DFT results

* La3P2 (C2/m): r²SCAN+D3(BJ)-ATM cell volume per atom 31.9 Å^3/atom
* RbAgSc₂S₄ (P6̄m2, No. 187): WC computed E_g^dir 1.929 eV
* Sr₂CaI₆ (P6̄2m, No. 189): r2SCAN meta-GGA highest Γ-point phonon frequency of the simulation cell 134.0 cm⁻¹
* Ba₂Ca₂ZnCdS₆ (Amm2, No. 38): HSE06 hybrid DFT (remark: doubtful: it includes the strain energy of another functional's geometry) ΔE_mix vs. Cmcm BaCaZnS₃ and Cmcm BaCaCdS₃ 1.476 meV/atom